DFT results

transition-state theory with Eckart tunneling on PBE0-D3(BJ)//ωB97X-D3(BJ) gives the gas-phase protolysis Ru(CH3)Cp(CO)2 + HI → RuCpI(CO)2 + CH4 (remark: the same calculation in ωB97M-V missed its lab check on rates) a log10 k at 100 °C (high-pressure limit, k in cm³ molecule⁻¹ s⁻¹) of -21.2, a log10 k at 200 °C (high-pressure limit, k in cm³ molecule⁻¹ s⁻¹) of -19.6, a log10 k at 300 °C (high-pressure limit, k in cm³ molecule⁻¹ s⁻¹) of -18.5 and a log10 k at 400 °C (high-pressure limit, k in cm³ molecule⁻¹ s⁻¹) of -17.7. transition-state theory with Eckart tunneling on ωB97M-V//ωB97X-D3(BJ) predicts that the addition channel of the gas-phase RuO<sub>4</sub> + CH<sub>3</sub>OH reaction leading to RuO<sub>3</sub>(CH<sub>3</sub>O)(OH) (remark: not checked against measurements; may be far slower at low pressure) has a log10 k at 100 °C (high-pressure limit, k in cm³ molecule⁻¹ s⁻¹) of -30.1, a log10 k at 200 °C (high-pressure limit, k in cm³ molecule⁻¹ s⁻¹) of -26.6, a log10 k at 300 °C (high-pressure limit, k in cm³ molecule⁻¹ s⁻¹) of -24.3 and a log10 k at 400 °C (high-pressure limit, k in cm³ molecule⁻¹ s⁻¹) of -22.7.